Computed values

C substituting for one Al atom in the top layer of Al/Ni-terminated NiAl(110) (C does not stay on-site when relaxed) was studied in rev-vdW-DF2, where its height of C above the clean surface's top atoms equals -0.72 Å, its displacement of C from the lattice site equals 1.02 Å, its distance from C to the nearest Ni equals 1.88 Å, its distance from C to the nearest Al equals 2.11 Å, its Bader charge of C equals -1.00 e and its largest displacement of a host atom equals 0.27 Å. the transition state for C penetration into the W(110) surface (between the most favorable site in the first 2.15 Å below the surface and the most favorable one 2.15–4.3 Å down, 1.8 C atoms/nm²) was studied in rev-vdW-DF2, where its height of C above the clean surface's top atoms equals -2.68 Å, its distance from C to the nearest W equals 1.99 Å and its Bader charge of C equals -1.36 e. Within rev-vdW-DF2, the transition state for C penetration into the Ir(111) surface (C at 1.7 at./nm², between its strongest binding sites on the surface and within 2.15 Å below it) is found to have a height of C above the clean surface's top atoms of 0.01 Å, a distance from C to the nearest Ir of 1.84 Å and a Bader charge of C of -0.44 e. the Al-terminated Al3Ta(110) slab with one C atom substituted for Al in its uppermost atomic plane (C does not stay on-site when relaxed) was studied in rev-vdW-DF2, where its height of C above the clean surface's top atoms equals -0.85 Å, its displacement of C from the lattice site equals 1.40 Å, its distance from C to the nearest Al equals 2.00 Å, its distance from C to the nearest Ta equals 2.07 Å, its Bader charge of C equals -2.44 e and its largest displacement of a host atom equals 0.20 Å. Within rev-vdW-DF2, C in place of one N atom 2.1 Å below the TiN(100) surface is found to have a height of C above the clean surface's top atoms of -2.13 Å, a displacement of C from the lattice site of 0.01 Å, a distance from C to the nearest Ti of 2.01 Å, a Bader charge of C of -1.80 e and a largest displacement of a host atom of 0.05 Å. Within rev-vdW-DF2, C_Si in ZrSi2(021) (Si termination, depth 0.4 Å) (axes c < a < b, C relaxes off the site) (remark: metastable, as the impurity lies lower away from the site) is found to have a height of C above the clean surface's top atoms of 0.07 Å, a displacement of C from the lattice site of 2.14 Å, a distance from C to the nearest Si of 1.82 Å, a distance from C to the nearest Zr of 2.16 Å, a Bader charge of C of -1.72 e and a largest displacement of a host atom of 0.18 Å. Al/Rh-terminated RhAl(110) with one Rh atom 2.3 Å below the surface replaced by C (C does not stay on-site when relaxed) was studied in rev-vdW-DF2 (remark: metastable, as the impurity lies over 1 eV lower away from the site), where its height of C above the clean surface's top atoms equals -2.94 Å, its displacement of C from the lattice site equals 1.01 Å, its distance from C to the nearest Al equals 2.06 Å, its distance from C to the nearest Rh equals 2.14 Å, its Bader charge of C equals -2.03 e and its largest displacement of a host atom equals 0.18 Å. Within rev-vdW-DF2, the Si-terminated TaSi2(10-12) slab with one C atom substituted for Si in its uppermost atomic plane is found to have a height of C above the clean surface's top atoms of -0.59 Å, a displacement of C from the lattice site of 0.61 Å, a distance from C to the nearest Si of 2.10 Å, a distance from C to the nearest Ta of 2.28 Å, a Bader charge of C of -1.54 e and a largest displacement of a host atom of 0.15 Å. Within rev-vdW-DF2, the saddle-point configuration for an inward C hop at the (Ni,Si)-terminated NiSi(111) surface (axes b < a < c, 1.3 C atoms/nm², between its most stable site up to 2.15 Å deep and that 2.15 to 4.3 Å deep) is found to have a height of C above the clean surface's top atoms of -2.45 Å, a distance from C to the nearest Si of 1.85 Å, a distance from C to the nearest Ni of 1.90 Å and a Bader charge of C of -1.67 e. Within rev-vdW-DF2, C in place of one Si atom in the top plane of the Si/Ti-terminated C54-TiSi2(131) surface (lattice constants ordered a < b < c, carbon displaced from the site upon relaxation) is found to have a height of C above the clean surface's top atoms of -0.51 Å, a displacement of C from the lattice site of 0.88 Å, a distance from C to the nearest Si of 2.06 Å, a distance from C to the nearest Ti of 2.09 Å, a Bader charge of C of -1.77 e and a largest displacement of a host atom of 0.29 Å. Within rev-vdW-DF2, interstitial C in the Rh(110) subsurface (1.6 C atoms/nm², lowest-energy site 2.15–4.3 Å below the surface) is found to have a height of C above the clean surface's top atoms of -3.87 Å, a distance from C to the nearest Rh of 1.99 Å and a Bader charge of C of -0.50 e. Within rev-vdW-DF2, C in place of one Si atom in the top plane of the Ru/Si-terminated CsCl-type RuSi(110) surface (C does not stay on-site when relaxed) is found to have a height of C above the clean surface's top atoms of 0.04 Å, a displacement of C from the lattice site of 1.26 Å, a distance from C to the nearest Ru of 1.92 Å, a distance from C to the nearest Si of 2.04 Å, a Bader charge of C of -0.91 e and a largest displacement of a host atom of 0.42 Å. Within rev-vdW-DF2, the CoSi2(111) slab with one C atom substituted at the Co site 0.7 Å below its Si-terminated surface is found to have a height of C above the clean surface's top atoms of -0.84 Å, a displacement of C from the lattice site of 0.47 Å, a distance from C to the nearest Si of 1.98 Å, a Bader charge of C of -2.13 e and a largest displacement of a host atom of 0.31 Å. C in place of one N atom 2.4 Å below the N-terminated ε-TaN(10-11) surface was studied in rev-vdW-DF2, where its height of C above the clean surface's top atoms equals -2.33 Å, its displacement of C from the lattice site equals 0.04 Å, its distance from C to the nearest Ta equals 2.04 Å, its Bader charge of C equals -1.60 e and its largest displacement of a host atom equals 0.04 Å. Within rev-vdW-DF2, the Si-terminated NiSi2(111) slab with one C atom substituted for Si in its uppermost atomic plane (C does not stay on-site when relaxed) is found to have a height of C above the clean surface's top atoms of -0.69 Å, a displacement of C from the lattice site of 0.80 Å, a distance from C to the nearest Si of 1.96 Å, a distance from C to the nearest Ni of 1.98 Å, a Bader charge of C of -1.36 e and a largest displacement of a host atom of 0.43 Å. Within rev-vdW-DF2, C in place of one Ni atom in the top plane of the ferromagnetic Ni(100) surface (C does not stay on-site when relaxed) is found to have a height of C above the clean surface's top atoms of 0.21 Å, a displacement of C from the lattice site of 1.82 Å, a distance from C to the nearest Ni of 1.79 Å, a Bader charge of C of -0.57 e, a change in the slab's magnetic moment of -2.8 μB and a largest displacement of a host atom of 0.16 Å.